DFT results

According to optB88-vdW//r2SCAN+rVV10, MoF6 adsorbed on a full inhibitor layer of bis(dimethylamino)dimethylsilane (bound by SiMe2(NMe2)2 + H* → SiC4H12N* + C2H7N; 2.1 per nm²), less one molecule per cell, on amorphous SiO2 surface bearing 4.1 OH groups per nm² (1.45 nm² cell) (remark: not checked against measurements; its electronic state is in doubt; one patch of a glass that a learned potential made; the reference layer relaxed to a lower form; the slab has a lower form) has a molecular E_ads, negative for exothermic adsorption of -0.61 eV.